First-principles data

Crystal	System	Theory	Remark	Internuclear distance of the titanium-hydrogen bond [angstrom]	Shortest Ti–Si bond length [angstrom]	Longest Ti–Si bond [angstrom]	Length of the Ti-C bond to the adsorbed species [angstrom]	Length of the Ti-Ga bond to the adsorbed species [angstrom]
bare TiSi2 (001) substrate (C54 phase)	surface Ti atom (bonded to H and 7 Si, and to C and Ga of the adsorbate; level with the adsorbate-free surface's top heavy atom) beside reacted GaEt3 (split into C4H10Ga (on Si and Ti) and C2H5 (on Si and Ti)), adsorbate coverage of 0.64 per nm²	r2SCAN+rVV10	the thin slab distorts; the surface is metastable, as it has a lower form; other products may be lower	2.15	2.52	2.88	2.74	2.89